DFT results

| formula | symmetry | functional | result |
|---|---|---|---|
| Sr₂TaO₃N | Immm | r²SCAN | m_e* along b 0.16 m0; effective mass of electrons along the crystallographic a axis 0.27 m0 |
| PtAuZn₂ | I4/mmm | r²SCAN | small-sphere absorption in water over the 400–700 nm range 24 μm²/μm³; small-sphere absorption in water over the 700–1350 nm range 3.9 μm²/μm³ |